Q: What does r2SCAN+SOC give for HfTi2Zn3 (space group P4/mmm)?
A: The theoretical HOMO-LUMO gap is 0.000 eV.

Task: estimate the r2SCAN meta-GGA result for the (110) surface of Y5P4S (space group I4/m) (12.5 Å film).
Answer: density of states N(E) averaged over approximately E<sub>F</sub> ± 0.2 eV 0.183 states/eV per atom

Task: estimate the DFT (PBEsol) result for a (110)-cut slab of AlRhRuNb (≈8 Å thick, Al → Ti substitution at the outermost Al sites).
Answer: density of states N(E) averaged over approximately E<sub>F</sub> ± 0.2 eV 0.793 states/eV per atom

Q: What does HSE06 hybrid DFT give for the (11-20) surface of Mg2Cd2S3Te (space group P3m1) (4.2 Å film)?
A: The ⟨d<sub>NN</sub>⟩ is 2.450 Å, the z<sub>max</sub> − z<sub>min</sub> of the slab's atomic positions is 3.266 Å and the minimum interatomic distance is 2.364 Å.

Q: What does rVV10 give for In replacing Sn (site 1 of 3) in PtSn<sub>3</sub>S<sub>5</sub>Te<sub>3</sub> (space group Cm) (1-in-6 replacement)?
A: The density of states N(E) averaged over approximately E<sub>F</sub> ± 0.4 eV is 0.253 states/eV per atom.

Task: estimate the SevenNet-0 (machine-learned potential) result for ScY<sub>2</sub>Ge<sub>2</sub>(100) surface (space group P4/mbm) (3.6 Å thick film).
Answer: γ<sub>surf</sub> 1.3 J m⁻²

Task: estimate the rev-vdW-DF2 result for GaCu<sub>2</sub>Zr (space group Fm-3m).
Answer: density of states N(E) averaged over approximately E<sub>F</sub> ± 0.4 eV 0.301 states/eV per atom

Q: What does PBEsol+SOC give for GaCsBr<sub>4</sub>(100) surface (space group Pnma) (12.2 Å thick film)?
A: The γ<sub>surf</sub> is 0.1 J m⁻².